ordered Ba0.5Sr0.5NiSi [P4mm, tetragonal] | DFT (r2SCAN) | density of states within about 0.2 eV of the Fermi level: 0.598 states/eV per atom | shear modulus (Hill average): 17.51 GPa | Young's modulus (Hill average): 43.35 GPa | elastic constant C11: 95.47 GPa | elastic constant C12: -1.87 GPa | elastic constant C13: 12.97 GPa
LaSn2 [Fd-3m, cubic], in the LaIn2 lattice | AM05 | density of states within about 0.2 eV of the Fermi level: 0.762 states/eV per atom
TaAgAl [I4mm, tetragonal] | HSE03 | density of states within about 0.2 eV of the Fermi level: 0.410 states/eV per atom | mean Fermi velocity: 4.710 10⁵ m/s
Mg2LaCu2 [I4/mmm, tetragonal], in the Mg2LaPt2 lattice | vdW-DF-cx | density of states within about 0.2 eV of the Fermi level: 0.639 states/eV per atom
Hf4RhIn [P4/mmm, tetragonal], -2.4% (001) biaxial strain | r²SCAN+rVV10 | density of states within about 0.2 eV of the Fermi level: 0.623 states/eV per atom
hexagonal Sb2Te, +1% (0001) biaxial strain | BEEF-vdW | density of states within about 0.2 eV of the Fermi level: 0.052 states/eV per atom | energy relative to the unstrained cell: 1.189 meV/atom | mean in-plane stress, positive in tension: 0.592 GPa
NbN [Pm-3m, cubic] | hybrid DFT (HSE06) | density of states within about 0.2 eV of the Fermi level: 0.692 states/eV per atom
Sc4ZrN4 [I4/m, tetragonal] | DFT (PBEsol) | density of states within about 0.2 eV of the Fermi level: 0.312 states/eV per atom | shear modulus (Hill average): 127.2 GPa | Young's modulus (Hill average): 308.4 GPa | elastic constant C11: 351.7 GPa | elastic constant C12: 77.50 GPa | elastic constant C13: 99.45 GPa
SrZn2GaGe [Imm2, orthorhombic] | hybrid DFT (HSE06) | density of states within about 0.2 eV of the Fermi level: 0.170 states/eV per atom
Ni4Au [C2/m, monoclinic], in the Pt4Au lattice | hybrid DFT (HSE06) | density of states within about 0.2 eV of the Fermi level: 0.328 states/eV per atom | spin polarisation near the Fermi level: -21.05 % | largest spin moment on one atom: 1.025 μB
L12 MnNi3, ε_[110] = -2%, uniaxial | optB88-vdW | density of states within about 0.2 eV of the Fermi level: 1.103 states/eV per atom | mean Fermi velocity: 2.412 10⁵ m/s | spin polarisation near the Fermi level: 6.15 % | largest spin moment on one atom: 3.143 μB | energy relative to the unstrained cell: 3.606 meV/atom | uniaxial stress, positive in tension: -5.369 GPa [measured: unstrained MnNi3 (Pm-3m): ordered moment 3.18 μB (powder, for Mn, ordered, W = 0.905, neutron diffraction)]
ZrRh2 [P6_3/mmc, hexagonal], in the NbRh2 lattice | DFT (r2SCAN) | density of states within about 0.2 eV of the Fermi level: 0.470 states/eV per atom | Drude plasma energy (mean over directions): 3.693 eV | Drude plasma energy (in the basal plane): 3.207 eV | Drude plasma energy (along c): 4.511 eV | resistivity times mean free path, ρλ (mean over directions): 16.32 10⁻¹⁶ Ω m² | resistivity times mean free path, ρλ (in the basal plane): 24.31 10⁻¹⁶ Ω m²